With r2SCAN, we obtain for a (001)-oriented tetragonal Au<sub>2</sub>Ga<sub>3</sub>Al surface [P4/mmm, #123] an E<sub>vac</sub> − E<sub>F</sub> of 4.66 eV.